Simulation summary

terbium-doped ZrO₂ in the polar Pca2_1 phase, Tb on 18.8% of cation sites with compensating V_O on 4.69% of O sites, 0 GPa, Zr₂₆Tb₆O₆₁ quasirandom supercell, single configuration, single domain, 1-axis on the long axis, 3-axis on the polarization vector as defined from cubic fluorite / HSE06 hybrid DFT (remark: not checked against measurements; the polar phase is strongly distorted; a more distorted form of the stress-free polar phase is lower) / piezoelectric constant e33: -0.10 C/m² / piezoelectric constant e31: 0.02 C/m² / piezoelectric constant e32: -0.35 C/m² / piezoelectric constant e15: 0.13 C/m² / piezoelectric constant e24: 0.71 C/m²
m-HfO₂, Lu_Hf-Sn_Hf complex, charge 0, spin 1/2, about C1 symmetry, nucleus: Hf with 7 O at 2.00 to 2.32 Å, 2.15 Å from the atom with the most spin / r2SCAN on HSE06 geometries / net spin on the atom (in its Voronoi cell): -0.013 electrons
neutral aqueous hydrolysis of ScF₂(H₂O)–NHSc(OH)₂(H₂O) (a cluster mimicking ScN) at the Sc–N bond, hydrolysis in pure water, 3 additional explicit water molecules / B3LYP-D4/C-PCM (remark: this method missed its lab check; the metal has fewer neighbors than in many solids, so may react far more easily than its film; the metal may hold too few waters; ωB97M-V's barriers on metals are below measured ones; forms with a further bridge, which can be much lower, were left out) / Gibbs energy rise at 25 °C (between the two points that set ωB97M-V's barrier): 49.1 kJ/mol
HCl-modified (1.7 nm⁻²) reconstructed a-InGaZnO₄ surface with OH, recoil ejection of GaCl from the surface, simulated at 0 K in a 1.16 nm² cell, one trajectory: GaCl (3 Ga-O bonds to the surface, Ga 1.71 Å below the highest atom) kicked as a whole along the outward normal with 9.045 eV, the departing fragment being the kicked atoms plus any ligands held on them, less any that have broken away / r2SCAN molecular dynamics (remark: may be off, as the trajectory didn't conserve energy well; a learned potential made the glass) / greatest force pulling the departing fragment back: 5.02 eV/Å / rise of the departing fragment at the greatest force: 1.10 Å
a-HfO₂/a-In₃GaZn₂O₈ stack, Zn atom (bonded to 3 O at 2.01 to 2.15 Å and 1 In at 2.65 Å; 1.7 Å from the defect's centre; 0.1 Å into the amorphous In3GaZn2O8 from the interface) at an O vacancy (charge 0; 0.4 Å into the amorphous HfO2 from the interface) in a stack / HSE06 ΔSCF (remark: atoms' shifts narrowly missed their lab check; one small model of the interface) / core-level Zn 2p binding-energy shift (relative to the same atom without the defect): -0.33 eV
reaction of aqueous VO(OH)₃ with C₄H₆O₆ to form VO(C₄H₄O₆)(OH)(H₂O)₂, ligand, in any protonation state: L-tartrate / DLPNO-CCSD(T)/CBS//B3LYP-D4 plus ωB97M-V/SMD solvation with no outer waters (remark: not checked against measurements, and ωB97M-V/SMD's mean absolute error on binding constants is 9.3 log units; a large T1 diagnostic) / log10 of the equilibrium constant at 25 °C: 0.4
surface reaction CH₃OH_ads → CH₃O_ads + H_ads on Ir(211) with 1.8 × 10¹⁴ cm⁻² of preadsorbed CH₂CHCH₂, A = 1.09 nm² / r2SCAN+rVV10//rev-vdW-DF2 (remark: the same calculation in rev-vdW-DF2 missed its lab check on clean surfaces' barriers; any barrier to entering the layer is left out) / energy of the transition state relative to the gas-phase reactant: -0.40 eV
an extra O atom in amorphous Ru50Zr50, in one cell, at the highest saddle of the easiest endless path, with nearby atoms Zr 2.04, Zr 2.04, Ru 2.06 Å away, without zero-point energy / PBEsol on rescaled r2SCAN geometries (remark: not checked against measurements; for H in metallic glasses such barriers are mostly above the measured ones; a learned potential made the glass) / activation energy of permeation (per atom, from triplet O2 gas): -2.63 eV
(111) face of bare aluminum, ordered monolayer of the phosphonic acid C18H39O3P (R-PO(OH)2 → RPO3H* + ½ H2, R = octadecyl), 4.84 molecules/nm², 1 per cell / rev-vdW-DF2 / number of gauche bonds in the tails: 0 per cell / mean number of bonds to the surface: 2 per molecule / mean bond length from the molecule's O to the surface's Al: 1.96 Å
reaction Ru(CH2CHCH2)2(cod)* → Ru(CH2CHCH2)(CH2CHCH)(cod)* + H* on Ru(0001) precovered with 7.5 CO per nm², 1.59 nm² cell, cod: 1,5-cyclooctadiene / harmonic transition-state theory on optB88-vdW//rev-vdW-DF2 (remark: the same calculation in rev-vdW-DF2 missed its lab check on clean surfaces' barriers; may be too fast, as any rise to the separated fragments isn't counted) / log10 of the forward rate constant in s⁻¹ (200 °C): 6.5 / log10 of the forward rate constant in s⁻¹ (300 °C): 7.6 / log10 of the forward rate constant in s⁻¹ (400 °C): 8.4
gaseous GaCl(OEt), name: chloro(ethoxo)gallium / binary-encounter-Bethe (BEB) theory on G0W0 levels//ωB97X-D3(BJ) (remark: not checked against measurements) / electron energy at the peak of the ionization cross section: 76 eV
Si2 Ti1 [P6₂22], C40, tension ∥ [101̄0], all other σij = 0 / DFT (PBEsol) (remark: the same calculation in r2SCAN missed its lab check) / ideal tensile strength (first peak of the true stress): 24.4 GPa
a layer of atomic O on the Pt(111) surface, 10.6 O atoms/nm² / RPBE on rescaled rev-vdW-DF2 geometries (remark: the same calculation in rev-vdW-DF2 missed its lab check on pure metals; the layer reconstructs the surface, and other reconstructions may be lower) / mean adsorption energy per O atom (O taken from gaseous H2O minus H2, negative if exothermic): 1.82 eV
amorphous Ga-Zn mixed oxide with a molar Ga-to-Zn ratio of 1:5, O atom (bonded to 4 Zn; 3.12 Å from the defect) at interstitial H (charge -1; as a hydroxyl; nearest metals Zn at 2.5 Å, Zn at 2.6 Å, Zn at 2.7 Å, Zn at 2.8 Å and Zn at 2.9 Å) / r2SCAN meta-GGA (remark: such values missed their lab check; a learned potential made the glass; metals trap two of the electrons, and in HSE06 such forms are almost never as stable as charge +1; includes a lasting rearrangement of the glass) / quadrupole coupling C_Q of ¹⁷O: 2.03 MHz / field-gradient asymmetry η: 0.72
As1 Ga1 [F4̄3m], V_As at the As core of the perfect 60° dislocation, Burgers vector 1/2⟨110⟩, line along ⟨110⟩, glide plane (111), core structure: glide set, with a 5/7 ring and a single period, one defect per 16.0 Å of line / r2SCAN meta-GGA (remark: this method missed its lab check in Si; includes the potential of a charged line, which depends on the cell) / binding energy to the dislocation (positive if they attract, Fermi level 0.16 eV above the valence band): 2.37 eV / binding energy to the dislocation (positive if they attract, Fermi level 0.72 eV above the valence band): 2.80 eV
hydroxylated m-ZrO₂(1̄11), 4.5 bridging OH groups per nm², ordered monolayer of the silanetriol C4H12O3Si (O-H* + R-Si(OH)3 → O-Si(OH)2R* + H2O, R = butyl) / BEEF-vdW on rev-vdW-DF2 geometries (remark: this kind of calculation missed its lab check; the silanes aren't cross-linked; at one density or more, includes a rearrangement of the surface; at one density or more, protons moved, so the layer isn't quite the equation's product) / packing density with the lowest energy per molecule (out of 2.25 and 4.51): 2.25 molecules/nm²
gas-phase abstraction Rh(CH3NC(CH3)NCH3)(CO)₂ + Br → Rh(CH₃NC(CH₂)NCH₃)(CO)₂ + HBr, Me-amd: N,N'-dimethylacetamidinate / ωB97M-V//ωB97X-D3(BJ) / Eckart tunneling factor at the highest transition state (100 °C): 1.1 / Eckart tunneling factor at the highest transition state (200 °C): 1.1 / Eckart tunneling factor at the highest transition state (300 °C): 1.1 / Eckart tunneling factor at the highest transition state (400 °C): 1
gas-phase dissociation TeMe(NiPr2)⁺ → TeMe⁺ + NiPr2 / ωB97M-V//ωB97X-D3(BJ) (remark: not checked against measurements; the ion is at best metastable) / dissociation energy at 0 K: 3.10 eV
bond scission in Rh(CH₂CHCH₂)(CO)₂* to give Rh(CO)₂* and CH₂CHCH₂* on Rh(211) with a pre-existing NH adlayer of density 7.5 nm⁻², A = 1.07 nm² / harmonic transition-state theory on optB88-vdW//rev-vdW-DF2 (remark: the same calculation in rev-vdW-DF2 missed its lab check on clean surfaces' barriers; the layer rearranges into a higher form than its reference, and a lower one may exist; may be too fast, as any rise to the separated fragments isn't counted) / log10 of the forward rate constant in s⁻¹ (200 °C): 8.8 / log10 of the forward rate constant in s⁻¹ (300 °C): 9.6 / log10 of the forward rate constant in s⁻¹ (400 °C): 10.2 / log10 of the reaction probability per collision from the gas (300 °C, if the layer doesn't block it): 0.0
amorphous mixed oxide of indium, gallium and zinc in the atomic proportions 4:1:1, O atom (bonded to 2 In and 1 Ga; 3.93 Å from the defect) at an O vacancy (charge 0; the missing O was bonded to 2 In and 1 Ga; nearest metals In at 1.3 Å, In at 1.9 Å, Ga at 2.6 Å, Zn at 3.1 Å and In at 3.9 Å) / HSE06 on r2SCAN geometries (remark: such values missed their lab check; a learned potential made the glass; the sign means little, as η is near 1) / quadrupole coupling C_Q of ¹⁷O: 3.31 MHz
subsurface interstitial N under the Si/Ti-terminated TiSi(210) surface, axes b < c < a, the most weakly bound atom of an adsorbed layer of 5.1 N atoms/nm² (5 per cell), with the others left on the surface, most stable site 2.15 to 4.3 Å deep / rev-vdW-DF2 (remark: this method missed its lab check on pure metals) / energy relative to N on the surface: 0.95 eV
Al2 Pt1 [Fm3̄m], fluorite phase, (111)[112̄] shear deformation with the remaining strain components free to relax / RPBE (remark: past the first instability in r2SCAN) / true shear stress (at 17.5% shear strain): 6.85 GPa / true shear stress (at 21% shear strain): 7.60 GPa / true shear stress (at 24.5% shear strain): 8.48 GPa / true shear stress (at 28% shear strain): 9.42 GPa / true shear stress (at 31.5% shear strain): 10.3 GPa / true shear stress (at 32.4% shear strain): 10.2 GPa
zinc-blende ZnS, Y_Zn / DD-RSH-CAM (remark: a charge may not be stable; this method missed its lab check) / lowest stable charge: -1 e
Si₂H₆ adsorbed on the PF₃-precovered Si-terminated Mo₃Si(110) surface (3.7 PF₃/nm²), A = 1.35 nm² / rev-vdW-DF2 (remark: this method missed its lab check on clean surfaces; the layer rearranges into a higher form than its reference, and a lower one may exist; an adsorbate has partly split) / change in adsorption energy from the clean surface (positive if weaker): 0.79 eV